## H-terminated Si(100)-(2×1) (one H per dimer atom), etch step (*Si)2(*SiH)Si• + XeF2(g) → (*Si)2(*SiH)SiF + XeF(g) (the dangling bond taking F from XeF2), A_cell = 1.18 nm²
RPBE//r2SCAN+rVV10 results
remark: r2SCAN+rVV10 missed its lab check on barriers; no saddle was found; other bonds change too; semilocal DFT tends to lower or remove radicals' barriers
largest forward energy span between any two states of the reaction profile, including desorption: 2.45 eV

## reaction Rh(EtCp)(CO)2* → Rh(cyclo[C(CHCH3)CHCHCHCH])(CO)2* + H* on Rh(111) precovered with 10.2 H per nm², slab cell with a surface area of 1.57 nm²
harmonic transition-state theory on rev-vdW-DF2 results
remark: this method missed its lab check on clean surfaces' barriers; may be too fast, as any rise to the separated fragments isn't counted
200 °C forward rate constant, log10(k/s⁻¹): 8.3
300 °C forward rate constant, log10(k/s⁻¹): 9.1
400 °C forward rate constant, log10(k/s⁻¹): 9.6
log10 of the unblocked reaction probability per gas-surface encounter at 300 °C (no blocking by the layer): 0.0